Computed values

- AcScRuO6 [P312]: hybrid DFT (HSE06) computed VBM–CBM gap 0.5 eV
- MoNi12Sn3 [P4/mmm]: DFT (r2SCAN) magnetization M 0.0 μB/atom
- AuSbTe4 [C2/m]: r2SCAN+rVV10 dNN(Au–Te) 2.69 angstrom, dNN(Sb–Te) 2.99 angstrom
- Rb4Ge3B6O17 [Cc]: DFT (r2SCAN) me* 0.59 mₑ